First-principles data

* Sn3SSe2Te3 [P3m1], on the lattice of Pt3SSe2Te3: rVV10 lowest optical phonon at the zone centre (negative if imaginary) 36.33 cm⁻¹
* 3R-indium(II) selenide: r²SCAN+rVV10 volume 29.4 Å³ per atom
* CdIn₂Se₂Te₂ [C2]: PBEsol formation energy -0.42 eV per atom
* Hf2SnTiO8 [Cmm2]: r²SCAN calculated smallest direct gap 2.834 eV
* Mg₂NSc₆ [Fm-3m]: HSE06 lowest optical phonon at the zone centre (negative if imaginary) 66.01 cm⁻¹
* LuHfGe4 [Pm]: BEEF-vdW density of states within about 0.4 eV of the Fermi level 0.311 states/eV per atom
* SSiTe [R-3m], +1.5% biaxial strain in the (0001) plane: optB86b-vdW density of states within about 0.2 eV of the Fermi level 0.376 states/eV per atom, energy relative to the unstrained cell 5.144 meV/atom, mean in-plane stress, positive in tension 2.334 GPa
* AsGa₄N₂P [R3m], on the lattice of Al4N2PAs: HISS density of states within about 0.2 eV of the Fermi level 0.045 states/eV per atom
* Hf₂In₃Mg₆Zr [C2/m]: HSE12s density of states within about 0.4 eV of the Fermi level 0.372 states/eV per atom, energy of mixing from Mg2HfIn and Mg2ZrIn in the P4/mmm structure -0.312 meV/atom
* PRhRu [F-43m]: r²SCAN+SOC density of states within about 0.2 eV of the Fermi level 0.923 states/eV per atom, mean Fermi velocity 4.792 10⁵ m/s
* Ba₂O₅Tl₂ [Ima2], +1.2% biaxial strain in the (001) plane: r²SCAN (remark: without LO-TO splitting) highest zone-center phonon 571 cm⁻¹
* GaAl4N2P3 [I-4m2], +0.8% biaxial strain in the (001) plane: PBEsol energy relative to the unstrained cell 0.894 meV/atom, mean in-plane stress, positive in tension 1.166 GPa
* In3Ga4P4As3 [R3m]: PET-MAD-S 1.6 (machine-learned potential) formation energy -0.38 eV per atom
* BaCu₂P₂ [P4/nmm]: PET-OMat-S (machine-learned potential) lowest optical phonon at the zone centre (negative if imaginary) 68.42 cm⁻¹
* SSe₄Zn₅ [R3m]: LDA volume 21.2 Å³ per atom
* NPSr₃ [Cm]: HSE06 volume 27.6 Å³ per atom
* RaSSrTe [R3m], +1% uniaxial strain along [0001]: B3LYP calculated smallest direct gap 3.438 eV
* Co₈N [Fm-3m]: r²SCAN calculated band gap 0.00 eV
* Ge₇S₂Se₂Te₃ [C2/m]: HSE06 calculated smallest direct gap 0.399 eV, hole mass (harmonic mean over directions) 0.053 m_e
* Cu₂In₃ [P-3m1]: MACE-MPA-0 (machine-learned potential) (remark: without LO-TO splitting) highest zone-center phonon 158 cm⁻¹
* Au3VTe4 [P-43m]: PET-MAD-S 1.6 (machine-learned potential) (remark: without LO-TO splitting) highest zone-center phonon 237 cm⁻¹
* Au₂BaZn₂ [I4/mmm]: SOGGA formation energy -0.42 eV per atom
* Hf₂Sn [I4/mcm]: r²SCAN density of states within about 0.2 eV of the Fermi level 0.327 states/eV per atom
* AgScY₂ [P4mm]: HSEsol calculated band gap 0.00 eV
* InO₂V [R-3m]: MACE-MPA-0 (machine-learned potential) elastic constant C44 38.99 GPa, Poisson's ratio (Hill average) 0.309, longitudinal speed of sound in a polycrystal 5.698 km/s, transverse speed of sound in a polycrystal 2.997 km/s, elastic Debye temperature 416.7 K
* HRhS₂ [Pmn2₁]: PET-OMAD-S+D3(BJ) (machine-learned potential) volume 14.5 Å³ per atom
* Au₂PtSc₃ [P4/mmm]: PBEsol resistivity times mean free path, ρλ (in the basal plane) 8.370 10⁻¹⁶ Ω m², resistivity times mean free path, ρλ (along c) 14.29 10⁻¹⁶ Ω m², Poisson's ratio (Hill average) 0.370, longitudinal speed of sound in a polycrystal 4.015 km/s, transverse speed of sound in a polycrystal 1.821 km/s, elastic Debye temperature 231.8 K
* MnRh₂Ta [P4/mmm]: HSEsol (remark: doubtful: it relaxed to a cell whose proportions differ from the given one's by over 8%) calculated band gap 0.00 eV
* Y₂Zn₂Zr₃ [R3m]: HISS calculated band gap 0.00 eV
* Cs3F2Cl [P-3m1]: WC electron effective mass 0.42 electron masses
* magnesium boronitride (Mg₃BN₃) [P4/mmm]: rVV10 bulk modulus 117 GPa
* HfNbMo3 [R3m]: vdW-DF-cx volume 16.7 Å³ per atom